Benchmark for SiO2 (Pnma)

Young's modulus: calculated: DFT-r2SCAN 362 GPa | expt.: 53.9 GPa (MFI zeolite, single crystal, microporous zeolite, nanoindentation)